DFT results

We ran r2SCAN on RbLa2Mn2O7 (I4/mmm) and found that its volume is 12.8 Å³ per atom.
We ran the Boltzmann equation for a metal (r2SCAN, scaled by Ziman's formula, with PBEsol's spin-orbit correction) on GaRhTa (#189) and found that its phonon-limited resistivity at 77 K by Ziman's formula in r2SCAN, with any correction for spin-orbit coupling is 15.14 μΩ cm.
We ran r2SCAN on Nb8Li7O24 (#1) and found that its density is 4.59 g/cm³, its energy above competing phases is 41 meV/atom and its cohesive energy is 6.08 eV/atom.
When Cu2HgSiSeS3 (Cm) is calculated with r2SCAN+rVV10, the density is 5.59 g/cm³, the energy above competing phases is 30 meV/atom and the cohesive energy is 3.68 eV/atom.